Simulation summary

| formula | space group | system | functional | remark | result | lab value |
|---|---|---|---|---|---|---|
| Li2MgAg4Cd | R-3m | Al substituting for Cd, 1 in 4 | r2SCAN | - | density of states within about 0.4 eV of the Fermi energy 0.281 states/eV per atom | - |
| ZrTiO4 | P2/c | (001) surface, 7.6 Å film | SevenNet-l3i5 (machine-learned potential) | - | γ_surf 0.9 J m-2 | - |
| intermetallic Ru2PtNi(1 1 0) | Pmmm | 8.7-Å-thick slab | optB86b-vdW | - | work function Φ 5.5 eV | - |
| MoGeSi | I4mm | neutral C interstitial, 27-atom cell, from the pure elements | PET-MAD-S 1.6 (machine-learned potential) | - | defect formation energy 3.8 eV | - |
| CdZn5O6 | P3m1 | neutral O vacancy (site 1 of 6), 36-atom cell | PBE | - | avg. 1NN radial relaxation around the defect (+ outward, − inward) -0.166 angstrom; largest host-atom relaxation distance 0.453 angstrom | - |
| ordered Sn0.5Ge0.5O2 | - | film, in (001) orientation,, thickness ≈ 8 Å, indexed as {101} in the underlying tetragonal cell | LAK | - | E_vac − E_CBM 6.1 eV | - |
| HfC | - | (001) film, about 12 Å thick, with V for the outermost Hf | r2SCAN | - | theoretical band gap E_g 0.0 eV | - |
| monoclinic GaInO3 | - | - | PBE0@PBE | - | theoretical band gap E_g 4.1 eV | band gap 3.3 eV (β-Ga2O3 type, approximate) |
| L12 Al3Sc(1 1 1) | - | 11.8-Å-thick slab | r2SCAN | - | density of states within about 0.2 eV of the Fermi energy 0.426 states/eV per atom | - |
| Mg2PtO4 | Imma | - | LDA | - | a-axis lattice constant 5.868 angstrom; b-axis lattice constant 6.101 angstrom; unit-cell parameter c 8.418 angstrom | - |
| ZnTe (zinc telluride) | I-4m2 | with +1.5% equibiaxial strain applied parallel to (001) | PBEsol | - | theoretical largest energy gap near the Fermi level 1.096 eV; theoretical energy gap between occupied and unoccupied states 1.096 eV | unstrained ZnTe (phase not stated): band gap 2.25 eV (direct, mainly room-temperature values) |
| Mg3Zn2O5 | I4/mmm | (110) surface, 6.4 Å film | r2SCAN | doubtful: it includes the strain energy of another functional's geometry | γ_surf 1.1 J m-2 | - |
| Ag3Au | - | (111) film, about 7 Å thick, with Mg for the outermost Ag | PBE+D3(BJ) | - | work function Φ 4.3 eV | - |
| Cs2BrI | P4/mmm | (110) surface, 12.4 Å film | r2SCAN | - | theoretical band gap E_g 4.4 eV | - |
| WSeTe | - | two-dimensional crystal, biaxially strained in-plane by +1.2% | LDA | - | theoretical largest energy gap near the Fermi level 1.367 eV; theoretical energy gap between occupied and unoccupied states 1.367 eV | - |
| Sc2AlIn2GaN6 | C2 | - | SevenNet-l3i5 (machine-learned potential) | - | ΔH_f -0.7 eV atom⁻¹ | - |